At the DFT-r2SCAN level, an O atom (bonded to 1 In and 2 Ga; 3.50 Å from the defect) at an O vacancy with one H 2.9 Å away (charge -1; as H on metal; the missing O was bonded to 2 In and 2 Ga; the metals nearest to the vacant site are Zn at 0.9 Å, In at 2.2 Å, In at 2.4 Å, Ga at 2.6 Å and Zn at 3.4 Å) in amorphous InGaZnO_x (In/Ga/Zn molar ratio 2/3/1) (remark: not checked against measurements; a learned potential made the glass; metals trap two of the electrons, and in HSE06 such forms are almost never as stable as charge +1; without the cell's charged background, about 0.2 eV higher per unit of positive charge; with the core hole its sign may differ) shows an initial-state ΔBE(O 1s) vs. the O mean in the defect-free film of 0.27 eV and an O 1s binding energy shift in the initial-state approximation, relative to the same atom without the defect of 0.26 eV.
At the DFT-r2SCAN level, an O atom (bonded to 3 Ga; 3.47 Å from the defect) at an O vacancy holding two H (charge 0; as two H on metals; the missing O was bonded to 2 Ga and 1 Zn; nearest metals Ga at 1.7 Å, Ga at 1.9 Å, Zn at 2.0 Å, Ga at 3.0 Å and Ga at 3.2 Å) in amorphous Ga-Zn mixed oxide with a molar Ga-to-Zn ratio of 5:1 (remark: not checked against measurements; a learned potential made the glass; with the core hole its sign may differ) shows an initial-state ΔBE(O 1s) vs. the O mean in the defect-free film of 0.17 eV and an O 1s binding energy shift in the initial-state approximation, relative to the same atom without the defect of 0.02 eV.
At the DFT-r2SCAN level, an O atom (bonded to 3 In and 1 Ga; to 2 In and 1 Ga without the defect; 3.90 Å from the defect) at an O vacancy (charge +2; the missing O was bonded to 3 In and 1 Ga; nearest metals In at 1.9 Å, In at 2.2 Å, Ga at 2.4 Å, In at 2.6 Å and In at 3.3 Å) in amorphous In-Ga oxide (In:Ga = 3:1) (remark: not checked against measurements; a learned potential made the glass; without the cell's charged background, about 0.2 eV higher per unit of positive charge; with the core hole its sign may differ) shows an initial-state ΔBE(O 1s) vs. the O mean in the defect-free film of 0.49 eV and an O 1s binding energy shift in the initial-state approximation, relative to the same atom without the defect of 0.47 eV.
According to DFT-r2SCAN, an O atom (bonded to 3 Ga; 3.17 Å from the defect) at an O vacancy (charge 0; the missing O was bonded to 3 Ga; nearest metals Ga at 1.6 Å, Ga at 1.8 Å, Ga at 2.1 Å, Ga at 3.1 Å and Ga at 3.3 Å) in Ga2O3 in the amorphous phase (remark: not checked against measurements; a learned potential made the glass; with the core hole its sign may differ) has an initial-state ΔBE(O 1s) vs. the O mean in the defect-free film of 0.18 eV and an O 1s binding energy shift in the initial-state approximation, relative to the same atom without the defect of 0.04 eV.
According to DFT-r2SCAN, an O atom (bonded to 1 In and 3 Zn; 3.28 Å from the defect) (the higher in shift of 2 such) at an O vacancy with one H 3.7 Å away (charge -1; as H on metal; the missing O was bonded to 4 Zn; the metals nearest to the vacant site are Zn at 1.3 Å, Zn at 1.7 Å, Zn at 1.7 Å, Zn at 2.8 Å and In at 3.3 Å) in amorphous In-Zn oxide (In:Zn = 1:3) (remark: not checked against measurements; a learned potential made the glass; it may ionize in a larger cell; metals trap two of the electrons, and in HSE06 such forms are almost never as stable as charge +1; includes a lasting rearrangement of the glass; without the cell's charged background, about 0.2 eV higher per unit of positive charge; with the core hole its sign may differ) has an initial-state ΔBE(O 1s) vs. the O mean in the defect-free film of -0.37 eV and an O 1s binding energy shift in the initial-state approximation, relative to the same atom without the defect of -0.22 eV.
At the DFT-r2SCAN level, an O atom (bonded to 1 In and 3 Zn; 3.33 Å from the defect) at an O vacancy (charge +2; the missing O was bonded to 1 In and 3 Zn; nearest metals Zn at 2.0 Å, Zn at 2.5 Å, In at 2.5 Å, Zn at 2.9 Å and Zn at 3.2 Å) in low-density non-crystalline InGaZnO4 (mass density 4.75 g/cm³) (remark: not checked against measurements; a learned potential made the glass; without the cell's charged background, about 0.2 eV higher per unit of positive charge; with the core hole its sign may differ) shows an initial-state ΔBE(O 1s) vs. the O mean in the defect-free film of 0.48 eV and an O 1s binding energy shift in the initial-state approximation, relative to the same atom without the defect of 0.01 eV.
At the DFT-r2SCAN level, an O atom (bonded to 3 In; 2.72 Å from the defect) at an O vacancy (charge 0; the missing O was bonded to 3 In and 1 Zn; nearest metals In at 2.1 Å, Zn at 2.1 Å, In at 2.1 Å, In at 2.4 Å and In at 3.8 Å) in amorphous In-Zn mixed oxide with a molar In-to-Zn ratio of 5:1 (remark: not checked against measurements; a learned potential made the glass; it may ionize in a larger cell; with the core hole its sign may differ) shows an initial-state ΔBE(O 1s) vs. the O mean in the defect-free film of 0.02 eV and an O 1s binding energy shift in the initial-state approximation, relative to the same atom without the defect of 0.38 eV.
According to DFT-r2SCAN, an O atom (neighbours Ga at 1.89 Å (which has 4 O), Zn at 1.91 Å (3 O), Ga at 2.03 Å (3 O); 2.69 Å from the defect) at an O vacancy (charge 0; the missing O was bonded to 2 Ga and 1 Zn; nearest metals Ga at 1.5 Å, Ga at 1.7 Å, Zn at 2.6 Å, Zn at 3.2 Å and Ga at 3.6 Å) in amorphous Ga-Zn mixed oxide with a molar Ga-to-Zn ratio of 2:1 (remark: not checked against measurements; a learned potential made the glass; with the core hole its sign may differ) has an initial-state ΔBE(O 1s) vs. the O mean in the defect-free film of 0.59 eV and an O 1s binding energy shift in the initial-state approximation, relative to the same atom without the defect of 0.32 eV.